compound; space group; method; remark; log moment slope with log volume; hydrostatic bulk modulus [GPa]
Y₃Sc₇; C2/m, monoclinic; r2SCAN; -; 0.62; 47.6
MoPt₇; I4/mmm, tetragonal; r2SCAN; -; 3.26; 272
antiperovskite Ca₃GeN; -; r2SCAN; -; 2.11; 60.5
LaCoCuSi2; I-4m2; r2SCAN; -; 0.77; 114
Cr₂TaS₆; C2/m, monoclinic; r²SCAN+rVV10; -; 0.21; 32.3
YFe₂B₂; I4/mmm, tetragonal; r2SCAN; -; 0.11; 132
Mn₂VGe; P4/mmm, tetragonal; r2SCAN; -; 1.04; 92.9
La₂CoPtN; P4/mmm, tetragonal; r2SCAN; -; 1.18; 110
MgTiNiPt; F-43m, cubic; r2SCAN; -; 1.23; 155
TiCrPt6; P4/mmm; r2SCAN; -; 0.61; 245
Fe₂Pd₈Te; C2/m, monoclinic; r2SCAN; -; 0.32; 155
V₂Mn₃CoGa₂; R3m, rhombohedral; r2SCAN; -; 1.22; 110
V₄ZnGeN₂; P-6m2, hexagonal; r2SCAN; -; 6.32; 134
La5Zn4Ga; P4/mmm; r2SCAN; -; 2.23; 49.4
TbFeC₂; Amm2, orthorhombic; r2SCAN; 4f moments left out; 1.37; 149
Ta₂MnAl₃; R-3m, rhombohedral; r2SCAN; -; 1.24; 161